triclinic Hg5CdTe6 (P1), gold substitutional on mercury (site 3 of 5), 1 in 10 by DFT (r2SCAN) => substitution energy 0.72 eV